Crystal & Space group & System & Method & Theoretical direct band gap [eV] \\
\hline
MgSbF5 & P-1 & on the lattice of MgAuF5 & AM05 & 2.425 \\